Calculated properties

| Crystal | Symmetry | Functional | Remark | Result |
|---|---|---|---|---|
| BaCaTi2O6 | P4/mmm | WC | doubtful: it includes the strain energy of another functional's geometry | enthalpy of formation -3.33 eV per atom |
| L12 TiPd3 | Pm-3m | rSCAN | doubtful | DOS within ~0.2 eV of E_F 0.334 states/eV per atom |